Calculated properties

ordered Ba₀.₀₆₂₅Sr₀.₉₃₇₅O (space group Im3̄m) | hybrid DFT (HSE06) | calculated band gap with spin-orbit coupling: 4.48 eV
Ga₁₅Ag₁₆SbTe₈S₂₄ (space group P1) | r²SCANh | calculated band gap with spin-orbit coupling: 1.81 eV | density: 5.12 g/cm³ | energy above competing phases: 44 meV/atom
TaTi₉Ca₉NaSi₁₀O₅₀ (space group P1) | r²SCAN+U | calculated band gap with spin-orbit coupling: 3.61 eV
W₇Cu₄Y₄TeO₃₂ (space group P1) | hybrid DFT (HSE06) | calculated band gap with spin-orbit coupling: 2.22 eV | density: 7.04 g/cm³ | energy above competing phases: 68 meV/atom
SnTi₃Ca₂₄O₃₂ (space group Pm3̄m) | r²SCANh | calculated band gap with spin-orbit coupling: 5.01 eV | density: 3.44 g/cm³ | energy above competing phases: 13 meV/atom
ordered Ga₁.₇₅Al₀.₂₅Si₂O₇ (space group P1) | hybrid DFT (HSE06) | calculated band gap with spin-orbit coupling: 5.94 eV
Al₂₄Ga₇ScN₃₂ (space group Cm) | r²SCANh | calculated band gap with spin-orbit coupling: 5.00 eV | density: 3.96 g/cm³ | energy above competing phases: 24 meV/atom
SnGa₁₆Zn₇Ge₈N₃₂ (space group I4̄2m) | r²SCANh | calculated band gap with spin-orbit coupling: 0.86 eV | density: 6.15 g/cm³ | energy above competing phases: 63 meV/atom